First-principles data

Task: estimate the BLYP result for the (11-20) surface of ZrTiB4 [P6/mmm] (9.3 Å film).
Answer: E_vac − EF 3.88 eV

Task: estimate the GGA-PBEsol result for the FeIr2(11-20) surface [P-3m1, #164] (6.7 Å film).
Answer: E_vac − EF 4.71 eV

Q: What does MS-PBEl give for the B19′ TiPd(010) surface (13.6 Å film)?
A: The E_vac − EF is 4.06 eV.

Task: estimate the WC result for the (111) surface of Na [Im-3m] (19.3 Å film).
Answer: E_vac − EF 2.60 eV
As measured, Na (Im-3m) has a work function of 2.8 eV (approximate).